First-principles data

[r2SCAN] Y2WN4 (Pnma), (010) surface: ionization energy = 3.43 eV
[r²SCAN+rVV10] BaLi2GeSe4(100) surface (No. 121): ionization energy = 6.14 eV
[r2SCAN] PbTa2O6 (lead metatantalate) (No. 15), (100) facet: ionization energy = 5.58 eV
[r2SCAN] CaTiSiF2 (P3m1), (11-20) surface: ionization energy = 4.36 eV
[r2SCAN] K2SnSi3O9·H2O(010) surface (No. 19): ionization energy = 6.39 eV
[r2SCAN] SnGaInMgN4(010) surface (No. 7): ionization energy = 5.57 eV
[r2SCAN] Nb3NaO5F6(0001) surface (No. 182): ionization energy = 6.62 eV
[r2SCAN] AlAsO4 (aluminum arsenate) (No. 82), (100) facet: ionization energy = 8.75 eV
[r²SCAN+rVV10] Bi3SiS6(110) surface (No. 36): ionization energy = 5.40 eV
[r²SCAN+rVV10] FeSeS (Pbca), (001) surface, no spin: ionization energy = 5.20 eV
[r2SCAN] Al4Si4C7 (P-3m1), (0001) surface: ionization energy = 3.20 eV
[r²SCAN+rVV10] HgGa2Se2 (P63/mmc), (0001) surface: ionization energy = 5.74 eV